Calculated properties

| Compound | Symmetry | System | Method | Remark | Result | lab value |
|---|---|---|---|---|---|---|
| Bi2Sb2SeTe5 | - | neutral Te antisite on the Bi site (next to 1 Se and 5 Te) in a sheet, relative to the pure elements, supercell of 20 atoms | r²SCAN | doubtful: it includes the strain energy of another functional's geometry | energy of formation 1.35 eV | - |
| aragonite-type lead carbonate(010) slab | - | 7.7 Å slab | WC | - | electron affinity 3.26 eV | - |
| MoReS2Te2(110) slab | Imm2, No. 44 | 15.1 Å slab | PBEsol | - | specific surface energy 0.58 J/m^2 | - |
| cubic sodium antimonate | Fd-3m, No. 227 | neutral Na-site vacancy, cell size N_atoms = 40 | RPBE | - | total spin magnetic moment of the cell 1 μ_B; largest on-site spin moment 0.085 μ_B | - |
| PdAuSn2 | - | (10-10) film, about 15 Å thick, with Bi for the outermost Sn | PBE | - | electron work function 4.13 eV | - |
| WSSe | P-3m1, No. 164 | sheet, 3-layer | LDA | doubtful | IP 5.16 eV | - |
| magnesium plumbide (Mg2Pb) | P-3m1, No. 164 | (10-10) surface plane, 5.9 Å slab | PET-MAD-S 1.6 (machine-learned potential) | - | specific surface energy 0.51 J/m^2 | - |
| rock-salt LiCl | Fm-3m | (110) surface, 14.3 Å film | PBE | - | theoretical minimum direct band gap 5.211 eV | bulk LiCl (Fm-3m): band gap = 9.33 eV |